Computed values

monoclinic C<sub>2</sub>OSc<sub>8</sub> (110) surface (No. 12), 16.8 Å thick film
functional: DFT (r2SCAN)
calculated band gap: 0.00 eV

rhombohedral Cu<sub>4</sub>Zn<sub>3</sub> (No. 148)
functional: r2SCAN+rVV10
density of states within about 0.4 eV of the Fermi level: 0.248 states/eV per atom

trigonal HfPt<sub>4</sub>Se<sub>10</sub> (No. 164), V<sub>Se</sub><sup>×</sup> center (site 3 of 5), 45-atom supercell, elemental reference states
functional: r2SCAN+D3(BJ)
formation energy: 2.04 eV

monoclinic IrSb<sub>2</sub> (010) surface (No. 14), 13.1 Å thick film
functional: DFT (LDA)
remark: doubtful: it includes the strain energy of another functional's geometry
surface energy: 1.45 J/m²